Simulation summary

At the HSE06 level, missing O atom with S added, near the boundary of amorphous HfO2 on amorphous In3GaZn2O8 (0.5 angstroms inside the In3GaZn2O8 (amorphous) from interface 1) (remark: one site in one model; this method missed its lab check) shows a transition level above valence band of amorphous In3GaZn2O8 (+2/0) of 1.20 eV.
According to HISS, missing O atom with H added, near the boundary of amorphous Al2O3 on amorphous In3GaZn2O8 (0.6 angstroms inside the In3GaZn2O8 (amorphous) from interface 2) (remark: one site in one model; the glass itself may hold the carrier; the passivant doesn't stay bonded at the defect; the same calculation in HSE06 missed its lab check) has a transition level above valence band of amorphous In3GaZn2O8 (+3/+1) of 2.71 eV.